First-principles data

compound; system; method; remark; total electron-impact ionization cross section at 100 eV [Å²]; total electron-impact ionization cross section at 200 eV [Å²]; total electron-impact ionization cross section at 500 eV [Å²]; total electron-impact ionization cross section at 1000 eV [Å²]
gaseous TaCl4(hfac); name: tetrachloro(hexafluoroacetylacetonato)tantalum; binary-encounter-Bethe (BEB) theory on Hartree-Fock orbitals with an ωB97M-V threshold; not checked against measurements; 28.6; 24.6; 15.4; 9.60
gaseous SnCl4(OH2); name: aquatetrachlorotin; binary-encounter-Bethe (BEB) theory on G0W0 levels//ωB97X-D3(BJ); not checked against measurements; 18.5; 14.3; 8.20; 4.92